First-principles data

At the r2SCAN+rVV10 level, InCl3 on fluorinated α-Al2O3(0001) with 15.3 bridging F/nm² (coverage 0.73 per nm², intact) shows a shortest nonbonded distance from In of the adsorbed species to F of the substrate surface of 3.11 angstrom and a largest In-Cl bond length change upon adsorption of 0.008 angstrom.